monoclinic Ag3Al5(0 1 0) surface (space group Cm, No. 8) (t_film = 4.4 Å) was studied in HSE06 (remark: doubtful: it includes the strain energy of another functional's geometry), where its surface energy equals 0.93 J/m2.
The (100) surface of Fe2PtNi (space group I-4m2) (3.7 Å film) was studied in HSEsol, where its density of states within about 0.2 eV of the Fermi level equals 0.390 states/eV per atom, its spin polarisation near the Fermi level equals -42.43 % and its largest spin moment on one atom equals 3.410 μB.
A Cu substitutional on Sn in ilmenite zinc metastannate (1 in every 8 substituted) was studied in r2SCAN, where its lattice constant a equals 5.260 Å, its lattice constant c equals 14.02 Å, its mean distance from the doped site to its 6 nearest neighbours equals 1.976 Å and its change in volume per atom equals -1.792 %.
Within HSE06, tetragonal SrH4N2(1 1 0) surface (space group I41/amd, No. 141) (t_film = 7.7 Å) is found to have a calculated band gap of 3.74 eV.